Relaxed structures from a DFT study of interstitial O near the interface of amorphous Al2O3 on amorphous In3GaZn2O8

They can include metastable forms and reference structures, such as a clean host or a free molecule. Learned potentials proposed many of the starting structures, and made any amorphous part.

A periodic cell (Al52Ga10In30O159Zn20, charge +2), relaxed in r2SCAN:
271
Lattice="11 0 0 0 11 0 0 0 26.1985" pbc="T T T"
O 7.535 9.482 0.248
O 0.328 10.063 0.199
In 8.233 3.522 0.415
In 2.554 3.755 0.65
O 5.533 7.164 0.617
Zn 6.927 0.244 0.81
Zn 3.594 0.345 0.773
O 9.213 5.188 1.019
Ga 5.727 5.279 1.05
In 3.46 7.46 1.099
In 9.39 9.107 1.077
O 5.978 3.205 1.162
O 1.31 7.734 1.153
O 3.852 5.224 1.426
In 0.081 6.035 1.415
Zn 0.046 2.429 1.623
O 9.181 2.236 1.72
O 3.269 9.679 1.734
O 3.301 2.042 1.92
Zn 1.334 9.705 1.952
O 1.035 3.984 2.268
O 5.852 0.11 2.443
O 9.438 7.498 2.414
O 0.864 0.794 2.554
O 8.854 10.514 2.582
Zn 8.454 5.732 2.726
In 5.336 2.127 2.802
O 6.515 5.64 2.771
O 3.933 7.277 3.168
Zn 4.133 5.199 3.418
Ga 10.334 0.097 3.495
Ga 2.341 1.531 3.463
Zn 8.88 2.722 3.545
O 0.566 6.52 3.616
O 0.25 9.444 3.637
In 4.283 9.461 3.563
O 7.166 1.97 3.946
O 9.437 4.502 4.023
Ga 10.192 7.743 4.122
In 7.269 10.694 4.146
O 4.715 3.532 4.233
O 3.546 0.369 4.282
In 0.649 4.449 4.309
Zn 2.308 7.132 4.286
O 6.135 8.93 4.261
O 10.055 1.487 4.623
In 6.418 6.89 4.577
O 2.656 5.295 4.813
O 1.779 2.574 4.882
O 8.539 7.121 5.021
O 2.94 8.724 5.238
Zn 1.177 9.5 5.383
In 6.333 2.86 5.644
O 8.827 10.147 5.592
O 6.854 4.989 5.72
O 10.844 8.103 5.907
Zn 4.327 0.483 6.042
O 6.361 0.499 5.997
In 3.179 3.866 6.133
In 8.971 4.994 6.067
O 0.119 4.849 6.308
O 5.134 6.893 6.272
In 9.167 1.016 6.479
Zn 1.172 1.615 6.505
O 4.522 2.357 6.624
O 8.16 2.942 6.761
In 8.876 8.396 6.858
O 1.107 10.69 6.863
Zn 0.401 6.572 7.062
In 3.878 8.249 7.126
Zn 5.85 5.47 7.326
O 10.618 2.065 7.475
O 4.3 10.292 7.612
O 2.114 2.857 7.718
O 9.37 6.419 7.665
O 1.782 7.77 7.872
O 7.154 8.722 7.995
In 6.442 10.746 8.004
O 4.17 4.708 8.073
Ga 0.915 9.472 8.214
O 8.376 0.558 8.394
In 3.998 2.534 8.692
O 10.165 9.149 8.794
O 5.952 1.701 8.917
In 7.785 2.759 8.861
O 6.815 4.816 8.905
In 0.369 3.046 9.116
O 4.358 8.016 9.243
Zn 8.634 5.595 9.251
O 9.431 3.852 9.727
Zn 2.281 7.503 9.821
O 1.81 9.654 9.831
In 6.561 8.155 9.927
In 3.947 10.107 9.857
O 3.24 1.082 9.988
In 4.803 5.198 10.063
In 9.26 0.064 10.197
O 6.07 10.202 10.195
O 10.853 1.339 10.344
Ga 10.157 8.042 10.338
O 1.82 3.743 10.398
O 8.503 7.186 10.417
O 0.534 6.899 10.618
Zn 1.482 0.426 10.654
O 4.623 3.238 10.709
Zn 5.955 1.623 10.917
O 7.955 1.671 10.892
O 3.197 6.3 11.063
O 6.016 6.475 11.161
O 9.858 9.507 11.52
Ga 2.991 2.732 11.551
In 9.222 2.952 11.891
In 1.413 5.31 11.859
O 3.737 9.522 11.988
Zn 7.878 6.387 12.153
O 2.09 1.274 12.308
In 4.488 7.464 12.3
O 10.81 4.035 12.478
O 5.291 1.206 12.668
O 7.976 4.545 12.671
O 6.253 8.563 12.668
Zn 5.526 10.329 12.743
O 2.89 4.066 12.829
O 10.015 1.401 13.304
Ga 9.934 8.954 13.298
O 8.702 7.564 13.496
Ga 0.834 1.422 13.6
In 2.466 9.475 13.63
O 0.639 8.37 13.706
O 0.957 5.644 14.049
O 3.398 7.539 13.999
Ga 5.88 1.973 14.203
O 5.607 3.83 14.225
Al 10.989 4.213 14.207
Al 7.38 4.178 14.273
Zn 3.784 4.428 14.392
O 7.687 2.41 14.469
In 7.151 8.539 14.569
O 1.305 10.935 14.577
O 0.981 2.862 14.731
O 6.362 10.486 14.653
O 9.408 9.918 14.816
Al 0.775 7.095 14.937
In 9.154 1.078 15.22
O 9.602 4.427 15.303
O 7.303 5.626 15.38
O 3.09 9.401 15.71
O 10.211 7.259 15.808
Al 3.652 7.65 15.835
O 5.248 1.551 15.939
O 4.05 5.775 15.884
O 5.642 7.674 15.918
Al 8.978 5.98 16.004
O 1.937 6.915 16.224
Al 6.16 0.056 16.293
O 3.031 3.531 16.276
Al 9.775 8.954 16.296
Al 1.831 10.516 16.262
Al 5.761 5.854 16.387
Al 1.266 2.618 16.485
O 8.097 8.426 16.619
O 10.437 2.044 16.701
Al 2.403 5.219 16.683
O 7.846 0.387 16.791
O 2.104 1.129 16.873
O 0.298 9.703 16.949
Al 4.547 2.853 16.955
O 0.726 4.297 17.077
Al 9.796 3.637 17.243
O 5.722 4.179 17.209
O 5.512 9.839 17.387
Al 6.545 8.274 17.481
O 8.886 5.213 17.619
O 8.064 2.912 17.752
O 3.867 7.768 17.855
O 6.594 6.411 17.965
Al 7.246 4.452 18.09
O 2.591 10.256 18.233
Al 7.909 1.268 18.322
O 10.925 6.634 18.311
Al 4.1 9.42 18.345
O 4.21 2.041 18.462
O 2.571 5.339 18.451
Al 2.57 1.116 18.715
Al 0.825 9.671 18.689
O 1.464 2.54 18.816
Al 1.213 4.283 19.02
Al 2.736 7.002 18.955
O 10.233 3.563 19.136
O 6.469 0.64 19.154
O 6.832 8.564 19.241
O 1.359 8.076 19.276
O 10.108 9.198 19.292
O 9.303 0.976 19.379
O 0.093 5.759 19.386
Al 10.879 1.889 19.514
O 0.761 0.239 19.566
Al 7.167 6.835 19.683
O 7.442 4.708 19.86
Al 9.286 4.966 19.941
Al 10.499 7.594 19.942
Al 5.07 1.569 19.98
O 8.894 6.764 20.029
O 4.524 9.383 20.135
Al 6.366 10.025 20.286
Al 9.447 10.467 20.29
O 3.337 0.899 20.408
O 3.42 6.812 20.558
O 1.767 4.371 20.869
O 5.906 6.411 20.865
O 5.878 2.857 20.986
O 7.945 10.258 21.081
O 0.406 1.946 21.263
Al 6.081 4.654 21.333
Al 4.813 7.795 21.315
O 5.552 0.387 21.382
Al 0.93 0.232 21.477
O 2.042 9.847 21.534
Al 3.775 10.501 21.489
O 9.817 4.657 21.593
Al 2.905 5.533 21.641
O 0.089 7.433 21.595
O 10.386 10.446 21.753
O 6.155 8.806 21.967
Al 1.329 3.136 22.083
O 4.309 4.596 22.197
Al 6.483 1.7 22.319
Al 1.668 8.191 22.382
Al 0.064 5.781 22.535
O 3.593 8.313 22.581
O 8.146 2.319 22.693
Al 7.52 9.61 22.669
O 7.146 4.876 22.822
O 1.835 6.344 22.785
O 2.718 2.451 22.999
Al 8.792 4.131 22.978
O 0.595 4.089 23.327
O 3.951 10.945 23.296
O 0.995 0.442 23.427
Al 10.409 10.024 23.446
Al 4.105 3.424 23.519
O 8.94 8.921 23.478
O 6.987 0.111 23.571
O 5.55 2.413 23.691
O 9.737 5.901 23.735
O 0.699 8.815 23.845
Al 2.623 0.893 23.883
O 4.953 6.446 24.052
Al 6.5 5.772 24.235
Al 4.098 7.919 24.212
Al 8.528 1.541 24.27
Al 9.186 7.393 24.421
Al 5.374 10.815 24.361
O 9.807 0.345 24.577
O 9.318 3.377 24.603
O 7.496 7.125 24.848
O 5.337 9.108 24.823
Al 0.047 3.851 24.972
O 3.969 3.399 25.302
O 2.767 8.043 25.34
Al 0.507 0.612 25.373
O 2.324 0.627 25.559
Al 5.658 2.605 25.595
O 6.546 4.608 25.571
Al 0.977 8.406 25.616
O 7.433 1.801 25.658
O 5.162 0.778 25.842
O 10.223 7.761 25.793
Al 6.501 8.225 25.835
O 0.438 2.338 25.863
O 0.989 4.964 25.965

A periodic cell (Al52Ga10In30O159Zn20, charge +2), relaxed in r2SCAN:
271
Lattice="11 0 0 0 11 0 0 0 26.1985" pbc="T T T"
O 0.337 10.055 0.221
O 7.543 9.462 0.261
In 8.234 3.516 0.391
In 2.547 3.742 0.64
O 5.54 7.136 0.608
Zn 6.944 0.224 0.834
Zn 3.598 0.333 0.791
O 9.224 5.178 1.009
Ga 5.721 5.252 1.045
In 3.48 7.454 1.121
In 9.407 9.124 1.078
O 5.971 3.191 1.162
O 1.336 7.728 1.183
O 3.844 5.215 1.422
In 0.085 6.039 1.423
Zn 0.048 2.436 1.631
O 9.18 2.251 1.712
O 3.271 9.67 1.752
O 3.286 2.044 1.916
Zn 1.336 9.715 1.968
O 1.035 3.983 2.294
O 5.837 0.114 2.445
O 9.438 7.504 2.402
O 0.853 0.797 2.56
O 8.838 10.55 2.554
Zn 8.439 5.758 2.692
In 5.313 2.125 2.796
O 6.512 5.63 2.755
O 3.966 7.264 3.191
Zn 4.097 5.187 3.408
Ga 10.307 0.117 3.5
Ga 2.319 1.554 3.462
Zn 8.859 2.774 3.515
O 0.557 6.531 3.631
O 0.222 9.459 3.63
In 4.274 9.48 3.579
O 7.159 2.002 3.925
O 9.424 4.544 4.01
Ga 10.181 7.758 4.108
In 7.25 10.722 4.127
O 4.68 3.529 4.22
O 3.534 0.395 4.272
In 0.623 4.457 4.33
Zn 2.307 7.138 4.278
O 6.131 8.955 4.255
In 6.364 6.908 4.536
O 10.058 1.555 4.584
O 2.631 5.304 4.816
O 1.761 2.583 4.893
O 8.506 7.162 4.989
O 2.921 8.735 5.218
Zn 1.158 9.512 5.371
O 8.851 10.214 5.522
In 6.308 2.903 5.609
O 6.808 5.031 5.676
O 10.821 8.134 5.898
Zn 4.292 0.526 6.034
O 6.334 0.544 5.963
In 8.928 5.073 6.029
In 3.161 3.877 6.125
O 0.077 4.861 6.339
O 5.114 6.954 6.265
In 9.126 1.106 6.408
Zn 1.169 1.593 6.504
O 4.517 2.391 6.631
O 8.149 3.024 6.716
In 8.844 8.465 6.789
O 1.218 10.676 6.861
Zn 0.362 6.609 7.063
In 3.846 8.293 7.121
Zn 5.823 5.516 7.293
O 10.623 1.901 7.549
O 9.33 6.506 7.618
O 4.274 10.334 7.604
O 2.095 2.884 7.704
O 1.747 7.809 7.895
O 7.14 8.807 7.927
In 6.382 10.812 7.976
O 4.145 4.74 8.053
Ga 0.912 9.522 8.236
O 8.29 0.649 8.29
In 3.97 2.578 8.696
In 7.723 2.852 8.793
O 10.156 9.271 8.833
O 5.913 1.76 8.931
O 6.809 4.878 8.875
In 0.379 3.12 9.019
Zn 8.608 5.71 9.202
O 4.352 8.062 9.23
O 9.452 3.966 9.623
Zn 2.22 7.58 9.841
In 6.549 8.21 9.833
O 1.785 9.713 9.878
In 3.934 10.139 9.879
In 9.304 0.188 9.992
O 3.238 1.105 9.959
In 4.751 5.26 10.007
O 6.053 10.236 10.19
O 10.85 1.481 10.376
O 1.816 3.843 10.36
O 8.47 7.29 10.38
Ga 10.092 8.204 10.438
Zn 1.488 0.558 10.626
O 0.446 7.001 10.648
O 4.592 3.312 10.742
O 7.967 1.776 10.792
Zn 5.954 1.647 10.912
O 3.164 6.37 11.051
O 5.999 6.519 11.072
O 9.646 9.739 11.475
Ga 2.966 2.887 11.58
In 9.223 3.122 11.652
In 1.369 5.372 11.783
O 3.79 9.526 12.034
Zn 7.804 6.45 12.087
O 2.155 1.381 12.305
In 4.541 7.489 12.254
O 10.936 3.706 12.477
O 7.975 4.582 12.566
O 5.409 1.179 12.677
O 6.358 8.478 12.726
Zn 5.604 10.283 12.793
O 2.804 4.184 12.911
Ga 10.225 10.101 13.208
O 0.439 8.693 13.34
O 10.187 0.968 13.369
O 8.87 7.404 13.425
Ga 0.971 1.516 13.645
In 2.45 9.369 13.639
O 0.549 5.89 13.721
Al 10.553 7.29 13.967
O 3.499 7.516 13.992
Al 10.965 4.269 14.127
Ga 5.957 2.006 14.191
O 5.708 3.856 14.235
Al 7.567 4.212 14.25
O 7.787 2.397 14.395
Zn 3.883 4.452 14.384
In 7.369 8.513 14.553
O 1.403 10.945 14.577
O 6.426 10.402 14.669
O 0.922 2.934 14.794
O 9.357 9.911 14.863
O 9.457 4.493 15.004
In 9.111 1.078 15.322
O 7.282 5.64 15.383
O 10.091 7.267 15.709
O 3.2 9.436 15.689
O 1.864 7.45 15.801
Al 3.818 7.704 15.806
O 5.307 1.514 15.91
O 5.677 7.631 15.933
O 3.948 5.796 15.97
Al 8.965 5.906 15.996
O 3.087 3.426 16.278
Al 9.803 8.934 16.334
Al 1.883 10.488 16.293
Al 6.158 10.983 16.291
Al 5.758 5.816 16.407
Al 1.21 2.578 16.542
O 1.388 6.484 16.526
O 10.389 2.033 16.718
O 8.103 8.484 16.659
O 7.814 0.367 16.841
Al 2.492 4.998 16.843
O 2.053 1.106 16.916
O 0.321 9.693 16.941
Al 4.599 2.766 16.973
O 0.715 4.214 17.144
O 5.726 4.144 17.222
O 5.496 9.78 17.398
Al 9.774 3.517 17.491
Al 6.572 8.241 17.5
O 8.915 5.106 17.559
O 3.787 7.716 17.831
O 8.033 2.84 17.863
O 6.63 6.366 17.971
Al 7.257 4.425 18.135
O 2.602 10.209 18.212
Al 7.895 1.183 18.407
Al 4.098 9.354 18.381
O 4.221 1.96 18.47
O 2.611 5.227 18.564
Al 0.845 9.587 18.695
Al 2.543 1.082 18.763
O 1.442 2.526 18.886
Al 2.732 6.918 19.013
O 1.328 7.944 19.143
O 6.455 0.55 19.202
Al 1.119 4.318 19.177
O 10.194 3.443 19.252
O 6.822 8.511 19.26
O 10.163 9.06 19.284
O 9.331 0.84 19.39
O 0.038 5.711 19.468
O 0.803 0.172 19.584
Al 10.887 1.803 19.6
Al 7.206 6.785 19.718
O 7.497 4.718 19.886
Al 10.662 7.402 19.924
Al 5.065 1.499 20.007
Al 9.424 5.011 20.007
O 8.922 6.784 20.05
O 4.525 9.318 20.16
Al 6.37 9.954 20.33
Al 9.471 10.307 20.293
O 3.35 0.833 20.432
O 3.421 6.77 20.611
O 5.915 6.364 20.879
O 5.903 2.805 20.979
O 1.812 4.295 20.962
O 7.964 10.183 21.099
O 0.422 1.867 21.326
Al 6.112 4.61 21.34
O 5.556 0.329 21.425
Al 4.829 7.735 21.358
Al 0.945 0.156 21.507
Al 3.78 10.427 21.531
O 0.159 7.392 21.633
O 2.054 9.785 21.554
O 9.824 4.617 21.68
Al 2.932 5.475 21.699
O 10.403 10.366 21.764
O 6.172 8.759 21.989
Al 1.349 3.064 22.141
O 4.35 4.54 22.223
Al 6.488 1.652 22.323
Al 1.69 8.14 22.426
Al 0.108 5.731 22.578
O 3.618 8.302 22.607
O 8.151 2.249 22.702
Al 7.548 9.551 22.695
O 7.166 4.825 22.837
O 1.886 6.298 22.853
O 2.747 2.376 23.026
Al 8.779 4.026 22.984
O 3.96 10.889 23.333
O 0.637 4.035 23.373
O 1.001 0.379 23.46
Al 4.124 3.364 23.531
O 8.966 8.877 23.512
Al 10.435 9.979 23.469
O 7.024 0.063 23.602
O 5.566 2.35 23.705
O 9.841 5.874 23.831
Al 2.631 0.832 23.915
O 0.722 8.776 23.883
O 4.99 6.438 24.024
Al 6.526 5.746 24.234
Al 4.124 7.899 24.235
Al 8.497 1.449 24.282
Al 5.395 10.786 24.382
Al 9.231 7.356 24.462
O 9.812 0.303 24.597
O 9.307 3.339 24.613
O 5.368 9.08 24.836
O 7.529 7.088 24.864
Al 0.024 3.865 24.991
O 3.985 3.374 25.309
Al 0.503 0.606 25.394
O 2.795 8.029 25.365
O 2.319 0.618 25.591
Al 5.659 2.567 25.61
O 6.55 4.584 25.571
Al 1.002 8.389 25.647
O 7.432 1.765 25.679
O 10.248 7.75 25.841
Al 6.529 8.193 25.844
O 5.163 0.748 25.859
O 0.432 2.337 25.876
O 0.992 4.959 25.989

A periodic cell (Al52Ga10In30O159Zn20, charge +2), relaxed in r2SCAN:
271
Lattice="11 0 0 0 11 0 0 0 26.1985" pbc="T T T"
O 0.337 10.065 0.21
O 7.538 9.474 0.26
In 8.258 3.511 0.386
In 2.56 3.755 0.646
O 5.558 7.16 0.656
Zn 6.912 0.228 0.817
Zn 3.595 0.339 0.775
O 9.223 5.172 1.043
Ga 5.738 5.265 1.06
In 3.478 7.456 1.107
In 9.396 9.115 1.082
O 5.977 3.192 1.17
O 1.325 7.733 1.168
O 3.859 5.221 1.434
In 0.084 6.042 1.41
Zn 0.063 2.426 1.615
O 9.196 2.249 1.73
O 3.276 9.677 1.744
O 3.305 2.039 1.924
Zn 1.34 9.704 1.957
O 1.045 3.977 2.277
O 9.429 7.5 2.422
O 5.849 0.101 2.459
O 0.868 0.794 2.56
O 8.856 10.527 2.583
Zn 8.454 5.729 2.735
In 5.335 2.123 2.806
O 6.517 5.62 2.792
O 3.944 7.276 3.182
Zn 4.132 5.194 3.421
Ga 10.341 0.099 3.497
Ga 2.345 1.534 3.464
Zn 8.883 2.721 3.551
O 0.564 6.521 3.619
O 0.248 9.443 3.643
In 4.289 9.467 3.568
O 7.168 1.97 3.947
O 9.436 4.497 4.036
Ga 10.189 7.741 4.124
In 7.271 10.693 4.149
O 4.712 3.527 4.242
O 3.55 0.376 4.291
In 0.648 4.453 4.31
Zn 2.309 7.134 4.281
O 6.133 8.932 4.286
O 10.056 1.483 4.631
In 6.41 6.886 4.576
O 2.655 5.297 4.816
O 1.779 2.576 4.882
O 8.533 7.112 5.025
O 2.931 8.732 5.236
Zn 1.166 9.498 5.394
In 6.336 2.862 5.644
O 8.823 10.142 5.596
O 6.851 4.988 5.736
O 10.834 8.1 5.911
Zn 4.333 0.494 6.046
O 6.366 0.505 6.002
In 3.179 3.86 6.128
In 8.971 4.993 6.076
O 0.12 4.859 6.309
O 5.126 6.888 6.273
In 9.172 1.005 6.486
Zn 1.161 1.616 6.492
O 4.53 2.364 6.637
O 8.161 2.937 6.76
In 8.866 8.387 6.851
O 1.066 10.694 6.871
Zn 0.398 6.575 7.075
In 3.87 8.253 7.117
Zn 5.838 5.468 7.332
O 10.611 2.105 7.448
O 4.304 10.299 7.614
O 2.113 2.84 7.711
O 9.362 6.42 7.678
O 1.774 7.787 7.863
O 7.146 8.723 7.982
In 6.448 10.751 8.007
O 4.156 4.715 8.079
Ga 0.896 9.478 8.227
O 8.383 0.551 8.401
In 3.99 2.545 8.701
O 10.151 9.15 8.82
O 5.946 1.696 8.923
In 7.785 2.744 8.854
O 6.801 4.821 8.915
In 0.37 3.019 9.126
O 4.357 8.016 9.224
Zn 8.632 5.574 9.258
O 9.43 3.83 9.708
Zn 2.266 7.527 9.815
O 1.825 9.649 9.83
In 3.963 10.111 9.845
In 6.544 8.134 9.896
O 3.26 1.087 10.016
In 4.787 5.217 10.068
In 9.236 0.031 10.227
O 6.086 10.177 10.216
O 10.863 1.272 10.29
Ga 10.123 8.01 10.337
O 1.869 3.694 10.37
O 8.466 7.152 10.436
O 0.507 6.86 10.534
Zn 1.497 0.415 10.657
O 4.637 3.256 10.707
Zn 5.966 1.694 10.927
O 7.953 1.658 10.887
O 3.187 6.329 11.061
O 5.96 6.514 11.182
O 9.714 9.42 11.55
Ga 3.025 2.693 11.564
In 1.435 5.292 11.78
In 9.186 2.976 11.884
O 3.783 9.548 11.982
Zn 7.781 6.384 12.158
O 2.097 1.239 12.33
In 4.447 7.49 12.35
O 10.841 4.015 12.37
O 7.886 4.525 12.571
O 5.274 1.24 12.654
O 6.266 8.558 12.708
Zn 5.582 10.364 12.662
O 2.913 4.052 12.818
O 10.001 1.425 13.248
Ga 9.96 8.893 13.33
O 0.746 8.465 13.447
Ga 0.804 1.47 13.587
In 2.508 9.659 13.61
O 8.683 7.41 13.673
O 0.957 5.72 13.899
O 3.28 7.593 14.017
Al 10.98 4.294 14.093
Ga 5.878 2.011 14.197
O 5.641 3.859 14.222
Al 7.464 4.217 14.266
O 7.692 2.429 14.431
Zn 3.821 4.455 14.379
O 1.285 0.014 14.613
In 7.1 8.647 14.596
O 6.33 10.583 14.634
O 0.943 2.942 14.678
Al 1.012 7.222 14.728
O 9.387 9.974 14.734
O 9.465 4.638 14.919
In 9.123 1.101 15.168
O 7.255 5.708 15.29
Al 9.016 6.338 15.329
O 10.398 7.549 15.485
O 3.069 9.447 15.698
O 5.216 1.599 15.931
O 4.063 5.811 15.863
Al 3.646 7.683 15.87
O 5.636 7.73 15.932
O 2.996 3.575 16.241
O 1.927 6.915 16.19
Al 9.826 9.06 16.245
Al 6.135 0.114 16.301
Al 1.838 10.582 16.299
Al 1.237 2.673 16.43
Al 5.787 5.886 16.351
O 8.112 8.569 16.544
O 10.397 2.077 16.606
Al 2.366 5.24 16.681
O 7.825 0.449 16.774
O 2.089 1.21 16.882
Al 4.511 2.898 16.944
O 0.634 4.307 17.043
O 0.282 9.828 16.955
O 5.703 4.209 17.198
O 9.288 6.345 17.174
Al 9.838 3.564 17.387
O 5.513 9.869 17.384
Al 6.591 8.304 17.474
O 8.907 5.11 17.727
O 8.053 2.943 17.808
O 3.837 7.791 17.845
O 6.634 6.42 17.948
Al 7.175 4.465 18.145
O 2.592 10.299 18.208
Al 7.922 1.272 18.338
Al 4.094 9.441 18.34
O 2.535 5.333 18.433
O 4.205 2.088 18.458
Al 2.555 1.18 18.721
Al 0.818 9.656 18.686
O 1.435 2.589 18.861
Al 2.696 6.996 18.936
Al 1.121 4.376 19.099
O 1.301 8.02 19.133
O 6.468 0.657 19.157
O 10.201 3.486 19.193
O 6.839 8.582 19.231
O 10.132 9.119 19.277
O 9.327 0.912 19.359
O 0.035 5.753 19.483
O 0.777 0.221 19.595
Al 10.893 1.865 19.58
Al 7.192 6.848 19.694
O 7.445 4.756 19.89
Al 10.632 7.457 19.869
Al 5.071 1.597 19.966
Al 9.404 5.027 19.959
O 8.906 6.809 20.046
O 4.526 9.403 20.132
Al 6.373 10.04 20.284
Al 9.467 10.383 20.269
O 3.355 0.925 20.398
O 3.406 6.824 20.538
O 1.831 4.335 20.905
O 5.906 6.442 20.87
O 5.88 2.883 20.978
O 7.957 10.249 21.077
O 0.418 1.919 21.318
Al 6.103 4.686 21.332
Al 4.8 7.814 21.295
O 5.562 0.409 21.386
Al 0.934 0.204 21.495
Al 3.792 10.538 21.48
O 9.799 4.638 21.644
Al 2.926 5.533 21.632
O 0.133 7.446 21.6
O 2.08 9.852 21.559
O 10.395 10.407 21.753
O 6.14 8.831 21.968
Al 1.367 3.118 22.101
O 4.335 4.618 22.221
Al 6.47 1.727 22.302
Al 1.689 8.193 22.397
Al 0.069 5.758 22.529
O 3.602 8.264 22.599
O 8.138 2.288 22.698
Al 7.535 9.594 22.66
O 7.151 4.868 22.839
O 1.84 6.335 22.776
O 2.751 2.426 23.015
Al 8.773 4.069 22.977
O 0.632 4.076 23.338
O 3.97 10.928 23.301
Al 10.415 9.999 23.448
O 1.001 0.419 23.454
Al 4.119 3.429 23.527
O 8.945 8.902 23.483
O 7.02 0.092 23.597
O 5.563 2.41 23.7
O 9.805 5.911 23.78
Al 2.637 0.871 23.893
O 0.71 8.803 23.863
O 4.965 6.421 24.135
Al 4.112 7.898 24.228
Al 8.471 1.444 24.257
Al 6.521 5.758 24.256
Al 9.21 7.386 24.438
Al 5.391 10.794 24.364
O 9.803 0.315 24.581
O 9.314 3.377 24.606
O 5.35 9.091 24.834
O 7.519 7.109 24.867
Al 0.043 3.859 24.963
O 3.985 3.398 25.312
Al 0.508 0.61 25.363
O 2.78 8.039 25.355
O 2.329 0.631 25.571
Al 5.662 2.592 25.606
O 6.571 4.595 25.593
Al 0.989 8.406 25.63
O 7.435 1.779 25.674
O 5.167 0.762 25.844
O 10.233 7.763 25.823
Al 6.514 8.206 25.846
O 0.431 2.337 25.86
O 0.992 4.958 25.977
